DFT results

Al3 Fe8 in R-3m
functional: r2SCAN
formation energy: -0.17 eV/atom

Al1 I1 S1 in Pca2<sub>1</sub>, (120) facet
functional: r2SCAN
surface energy: 0.12 J/m2

Ni1 Sc1 Sn1 in Pnma
functional: r²SCAN+DMFT at 600 K with a fixed double counting, paramagnetic
paramagnet's gap by DMFT: 0.0 eV
mass enhancement by DMFT: 1.10
electronic heat capacity coefficient γ by DMFT, per formula unit: 3.5 mJ/(mol K²)
largest instantaneous local moment along one axis by DMFT: 0.96 μB
paramagnet's largest lasting local moment along one axis by DMFT: 0.00 μB

orthorhombic perovskite scandium chromite
functional: r²SCAN+U+rVV10
formation energy: -3.16 eV/atom

Cu2 K1 Nb1 S4 in Ama2, light: 520, lifetime: 1, gap: HSE06, bands: semilocal, shift: -0.53
functional: a photovoltaic cell's simulation (drift-diffusion from r²SCAN+rVV10 and HSE06, with an input set by hand)
remark: with an input set by hand
cell efficiency under the laser at 520 nm: 31.4 %
open-circuit voltage under the laser at 520 nm: 1.55 V
short-circuit current per watt under the laser at 520 nm: 305 mA/W
fill factor under the laser at 520 nm: 66 %

bixbyite In2O3 in Ia-3
functional: HSE06
computed band gap: 2.60 eV
measured: band gap = 2.93 eV (bixbyite)

Ge2 Ir1 Y1 in Immm
functional: r2SCAN
shear modulus: 61 GPa
Young's modulus: 158 GPa

Ca1 Cr1 O5 P1 in C2/c
functional: derived from the RPA on the spins' coupling (on r²SCAN+U's orbitals)
lead of the best antiparallel order over parallel spins by the RPA: 36 meV per magnetic atom

calcium pyrotantalate (Ca<sub>2</sub>Ta<sub>2</sub>O<sub>7</sub>) in Cmcm
functional: r2SCAN
shear modulus: 75 GPa
Young's modulus: 193 GPa

Cu13 Li3 in Im-3m, (110) facet
functional: r2SCAN
surface energy: 1.46 J/m2

As4 Ca1 Hg1 Sn2 in I-4
functional: r²SCAN+rVV10
formation energy: -0.27 eV/atom

Al1 Co4 in I4/m
functional: r2SCAN
shear modulus: 71 GPa
Young's modulus: 188 GPa